Simulation summary

Cu3HfS4 [Amm2] was studied in r²SCAN, where its 400–700 nm absorption cross section per volume of a sphere in water in the small-particle limit equals 10 μm²/μm³ and its 700–1350 nm absorption cross section per volume of a sphere in water in the small-particle limit equals 10 μm²/μm³.

Ag2Au8Si [Imm2, orthorhombic] was studied in r²SCAN, where its 400–700 nm absorption cross section per volume of a sphere in water in the small-particle limit equals 24 μm²/μm³ and its 700–1350 nm absorption cross section per volume of a sphere in water in the small-particle limit equals 2.6 μm²/μm³.

Within r²SCAN, CaAl [I4/mmm] is found to have a 400–700 nm absorption cross section per volume of a sphere in water in the small-particle limit of 23 μm²/μm³ and a 700–1350 nm absorption cross section per volume of a sphere in water in the small-particle limit of 4.8 μm²/μm³.

Within r²SCAN, Zr2Pd2Bi [P4/mbm, tetragonal] is found to have a 400–700 nm absorption cross section per volume of a sphere in water in the small-particle limit of 12 μm²/μm³ and a 700–1350 nm absorption cross section per volume of a sphere in water in the small-particle limit of 4.1 μm²/μm³.